Q: What does DD-PBE0 on HSE06 geometries give for an indium-site vacancy (VIn) in bixbyite In2O3 in Ia-3, No. 206 (charge +1, spin 1, on the In site with 6 O at a mean 2.19 Å, about C1 symmetry, nucleus: In with 6 O at 2.11 to 2.23 Å, 2.18 Å from the atom with the most spin) (remark: a lower, rearranged state exists; the state is in doubt)?
A: The quadrupolar coupling constant CQ of ¹¹⁵In is 169 MHz and the spin density integrated over the atom's Voronoi cell is -0.006 electrons.